Simulation summary

At the HSE06 level, lithium tantalum niobium oxide (Li2TaNbO6) (R3) (remark: doubtful: it includes the strain energy of another functional's geometry) shows a LiNbO3–LiTaO3 mixing energy (R3c endmembers as reference) of 2.455 meV/atom.